First-principles data

formula & symmetry & method & DOS near E$_F$ (about ±0.4 eV) [states/eV per atom] \\
\hline
HfIrAl$_5$ intermetallic & #123 & DFT-r2SCAN & 0.305 \\